Simulation summary

We ran r2SCAN on Al7N2P5 (space group I-4m2, #119) (on the lattice of Ga7N2P5) and found that its median energy of the optical transitions is 5.612 eV.